Simulation summary

compound	case	theory	remark	nuclear quadrupole coupling constant C_Q of ¹⁷O [MHz]	EFG asymmetry parameter η
amorphous gallium zinc oxide with an atomic Ga:Zn ratio of 1:1	O atom (bonded to 2 Ga and 1 Zn; 3.67 Å from the defect) at interstitial H (charge -1; as a hydroxyl; nearest metals Zn at 2.3 Å, Zn at 2.5 Å, Zn at 2.6 Å, Zn at 2.6 Å and Ga at 2.8 Å)	DFT-r2SCAN	such values missed their lab check; a learned potential made the glass; metals trap two of the electrons	5.46	0.52